DFT-r2SCAN run on an O vacancy with added N near the interface of amorphous HfO2 on amorphous In2O3, 5.4 Å into the amorphous HfO2 from interface 1 (remark: one site in one model; a nearby site is lower; a lower state of another sort isn't counted; a lower structure may be missing; includes a wider rearrangement of the stack; not checked against measurements) finished: binding energy with respect to atomic N (positive = exothermic binding), q = +2 → +2 = 2.76 eV
DFT-r2SCAN run on V_O + N near the interface of a-Al2O3 on a-SiO2, 0.6 Å into the a-Al2O3 from interface 1 (remark: one site in one model; an unsure charge correction; not checked against measurements) finished: binding energy with respect to atomic N (positive = exothermic binding), q = +1 → +1 = 4.31 eV
DFT-r2SCAN run on V_O + N near the interface of a-Al2O3 on a-InGaZn4O7, 0.2 Å into the a-Al2O3 from interface 1 (remark: one site in one model; a nearby site is lower; a lower state of another sort isn't counted; a lower structure may be missing; not checked against measurements) finished: Eb(N) at EF = EV of a-InGaZn4O7 (vs. free N atom, Eb > 0 means bound) = 1.93 eV, energy required to remove the N atom to a free atom, with the Fermi level at midgap of amorphous InGaZn4O7 = 3.23 eV, binding energy with respect to atomic N (positive = exothermic binding) at EF = EC of amorphous InGaZn4O7 = 5.21 eV
DFT-HSE06 run on model 2 of the a-SiO2/a-InGaZnO4 interface with a nearby O vacancy and added N, 1.7 Å into the a-SiO2 from interface 1 (remark: one site in one model; a nearby site is lower; a lower state of another sort isn't counted; includes a wider rearrangement of the stack; not checked against measurements) finished: binding energy with respect to atomic N (positive = exothermic binding), q = +1 → +1 = 5.13 eV
HISS run on V_O + N near the interface of a-HfO2 on a-In3GaZn2O8, 0.0 Å into the a-HfO2 from interface 2 (remark: one site in one model; includes a wider rearrangement of the stack; a lower structure may be missing; not checked against measurements) finished: binding energy with respect to atomic N (positive = exothermic binding), q = +2 → +2 = 2.20 eV, Eb(N) at EF = EV of a-In3GaZn2O8 (vs. free N atom, Eb > 0 means bound) = 5.61 eV, energy required to remove the N atom to a free atom, with the Fermi level at midgap of amorphous In3GaZn2O8 = 2.43 eV, binding energy with respect to atomic N (positive = exothermic binding) at EF = EC of amorphous In3GaZn2O8 = 3.82 eV
HISS run on an O vacancy with added N near the interface of amorphous Al2O3 on amorphous InGaZnO4, 5.1 Å into the amorphous Al2O3 from interface 2 (remark: one site in one model; includes a wider rearrangement of the stack; a lower structure may be missing; an unsure charge correction; not checked against measurements) finished: Eb(N) at EF = EV of a-InGaZnO4 (vs. free N atom, Eb > 0 means bound) = 5.99 eV, energy required to remove the N atom to a free atom, with the Fermi level at midgap of amorphous InGaZnO4 = 2.44 eV
HISS run on an O vacancy with added N near the interface of amorphous HfO2 on amorphous InGa3Zn2O8, 1.0 Å into the amorphous HfO2 from interface 1 (remark: one site in one model; includes a wider rearrangement of the stack; a lower structure may be missing; not checked against measurements) finished: binding energy with respect to atomic N (positive = exothermic binding), q = +2 → +2 = 1.25 eV, Eb(N) at EF = EV of a-InGa3Zn2O8 (vs. free N atom, Eb > 0 means bound) = 7.25 eV, energy required to remove the N atom to a free atom, with the Fermi level at midgap of amorphous InGa3Zn2O8 = 3.44 eV, binding energy with respect to atomic N (positive = exothermic binding) at EF = EC of amorphous InGa3Zn2O8 = 3.98 eV
DFT-HSE06 run on O vacancy with added N near the interface of SiO2 on Si3N4, 0.2 Å into the a-Si3N4 from interface 1 (remark: one site in one model; the carrier is trapped on other atoms nearby; not checked against measurements) finished: binding energy with respect to atomic N (positive = exothermic binding), q = -1 → -1 = 7.20 eV, binding energy with respect to atomic N (positive = exothermic binding) at EF = EC of amorphous Si3N4 = 7.20 eV
DFT-r2SCAN run on nitrogen-decorated oxygen vacancy close to the a-Al2O3/bixbyite-In2O3(001) interface, 5.2 Å into the a-Al2O3 from interface 1 (remark: one site in one model; not checked against measurements) finished: binding energy with respect to atomic N (positive = exothermic binding), q = 0 → 0 = 6.72 eV
DFT-r2SCAN run on an O vacancy with added N near the interface of amorphous HfO2 on amorphous InGaZn4O7, 1.8 Å into the amorphous InGaZn4O7 from interface 1 (remark: one site in one model; a lower structure may be missing; includes a wider rearrangement of the stack; not checked against measurements) finished: binding energy with respect to atomic N (positive = exothermic binding), q = +2 → +2 = 2.00 eV, Eb(N) at EF = EV of a-InGaZn4O7 (vs. free N atom, Eb > 0 means bound) = 4.11 eV, energy required to remove the N atom to a free atom, with the Fermi level at midgap of amorphous InGaZn4O7 = 2.79 eV
HISS run on V_O + N near the interface of a-Al2O3 on a-InGa3Zn2O8, 0.3 Å into the a-InGa3Zn2O8 from interface 1 (remark: one site in one model; includes a wider rearrangement of the stack; a lower structure may be missing; a nearby site is lower; a lower state of another sort isn't counted; not checked against measurements) finished: energy required to remove the N atom to a free atom, with the Fermi level at midgap of amorphous InGa3Zn2O8 = 2.44 eV
DFT-r2SCAN run on O vacancy with added N near the interface of orthorhombic Hf0.5Zr0.5O2(100) on amorphous SiO2, offset 0.3 Å from interface no. 1 toward the interior of the orthorhombic Hf0.5Zr0.5O2 (remark: one site in one model; not checked against measurements) finished: binding energy with respect to atomic N (positive = exothermic binding), q = 0 → 0 = 5.23 eV, binding energy with respect to atomic N (positive = exothermic binding), q = -1 → -1 = 8.01 eV, binding energy (positive if bound) relative to a free N atom (Fermi level at mid-gap of orthorhombic Hf0.5Zr0.5O2) = 4.43 eV, binding energy (positive if bound) relative to a free N atom (Fermi level at the CBM of orthorhombic Hf0.5Zr0.5O2) = 7.83 eV